Simulation summary

HSE06-D3(BJ) on r2SCAN+rVV10 geometries run on bilayer WSe2 (0° twist, halfway between AbA BcB and AbA CaC), under a vertical pressure of 8 GPa, sites lettered from the bottom, anions in capitals (remark: not checked against measurements; sensitive to the layer spacing, which this method didn't relax) finished: stacking energy (enthalpy) relative to AbA BcB = 82.57 meV per unit cell